DFT results

Compound  Symmetry  Case  Functional  Remark  Result
In2SnS5  P1  on the lattice of In2SnSe5  HISS  -  calculated smallest direct gap 2.978 eV
Al3 Ca1 Ge2 La2 Pt1  Amm2  -  AM05  -  calculated band gap 0.0 eV
Co2VSi3 (cobalt vanadium silicide)  P-4m2  -  HSE06  -  density of states within about 0.2 eV of the Fermi level 0.293 states/eV per atom; shear modulus (Hill average) 94.03 GPa; Young's modulus (Hill average) 244.6 GPa; elastic constant C11 305.2 GPa; elastic constant C12 170.2 GPa; elastic constant C13 139.2 GPa
MgZn2Se3 (magnesium zinc selenide)  P-4m2  -  BEEF-vdW  -  hole mass (harmonic mean over directions) 0.383 m_e
C1 N1 Ta1 V1  P-3m1  -  rSCAN  -  volume 10 Å³/atom
N2 P1 Tl1  Fd-3m  lattice parameters set to CsPN2 values  rVV10  -  calculated band gap 1.0 eV
ZnNi intermetallic  R-3m  -  r2SCAN  -  resistivity times mean free path, ρλ (along c) 6.013 10⁻¹⁶ Ω m²
In5GaS8 (indium gallium sulfide)  I-4  P = 2 GPa  r2SCAN+SOC  -  density of states within about 0.4 eV of the Fermi level 0.232 states/eV per atom
NaBeN  Cmce  -  PBEsol  -  bulk modulus 78 GPa
TiMoCu  P4/nmm  +1.5% biaxial strain in the (100) plane  EAM (force field)  -  energy relative to the unstrained cell 4.104 meV/atom; mean in-plane stress, positive in tension 2.802 GPa
Al3P2As  I-4m2  -0.5% biaxial strain in the (110) plane  HSE06@PBE  -  calculated band gap 2.1 eV
Al5N2P3  Imm2  -  SCAN+rVV10  -  volume 16 Å³/atom
Ni2In3  P-3m1  -0.8% uniaxial strain along [11-20]  PBEsol  without LO-TO splitting  highest zone-center phonon 210 cm-1
In2Ga2AsSb3  Pm  -  HISS  -  volume 30 Å³/atom
Ag1 Cu1 Se4 Si1 Zn1  I-4  -  r2SCAN+D3(BJ)-ATM  -  calculated band gap 0.8 eV
Sr2CoO3  Immm  -  BEEF-vdW  -  density of states within about 0.2 eV of the Fermi level 0.426 states/eV per atom; spin polarisation near the Fermi level -75.15 %; largest spin moment on one atom 1.399 μB